DFT results

With HSE06, we obtain for Ge_2O≡Ge dangling bond near the Ge(001)/SiO$_{2}$ interface (0.6 Å into the Ge from interface 1, total charge 0, reaction: Ge• + H2 → Ge-H + H) (remark: one path at one site in one model; the released atom ends up bonded, not free; not checked against measurements) an energy of the initial state relative to the neutral dangling bond alone and H2 in the gas of 0.19 eV, an energy of the transition state relative to the neutral dangling bond alone and H2 in the gas of 1.06 eV and a reaction energy from separated reactants to separated products of 1.40 eV. Calculations on a dangling bond on an N atom bonded to three Ga, near the Al$_{2}$O$_{3}$–Al$_{0.25}$Ga$_{0.75}$N(0001) interface (1.0 Å into the Al0.25Ga0.75N from interface 2, the N face, (000-1), of Al0.25Ga0.75N against Al2O3, total charge 0, reaction: N• + H2 → N-H + H) with HSE06 (remark: one path at one site in one model; not checked against measurements) yield an energy of the initial state relative to the neutral dangling bond alone and H2 in the gas of 0.58 eV, an energy of the final state relative to the neutral dangling bond alone and H2 in the gas of 0.01 eV and a reaction energy from separated reactants to separated products of -0.29 eV.